DFT results

monoclinic HfO₂ (P2₁/c), Sn_Hf-Ta_Hf, μ_tot(q = 0) = 1 μB, μ_tot(q = -1) = 0 μB by hybrid DFT (HSE06) (remark: one charge is never the lowest (negative U); such barriers missed their lab check, and real ones can be far lower) -> classical capture barrier from the configuration-coordinate curves (electron capture at charge 0) 0.11 eV, Marcus capture barrier (electron capture at charge 0) 0.08 eV